Compound & Space group & Method & Remark & Result \\
\hline
Ba$_{2}$HfZrSi$_{2}$O$_{10}$ & P-1 & OFR2 & doubtful & directional harmonic mean hole mass ⟨1/m$_{h}$*⟩⁻¹ 2.041 m_0 \\
Al$_{6}$WO$_{12}$ & R-3 & MS1 & doubtful & directional harmonic mean hole mass ⟨1/m$_{h}$*⟩⁻¹ 1.010 m_0 \\
Cd$_{2}$MgZn$_{3}$O$_{6}$ & P1 & r2SCAN meta-GGA & - & directional harmonic mean hole mass ⟨1/m$_{h}$*⟩⁻¹ 0.564 m_0 \\
CaGaTaO$_{5}$ & C2/c & r2SCAN meta-GGA & - & directional harmonic mean hole mass ⟨1/m$_{h}$*⟩⁻¹ 2.366 m_0; largest normal-mode wavenumber at the simulation cell's Brillouin-zone center 909.9 1/cm \\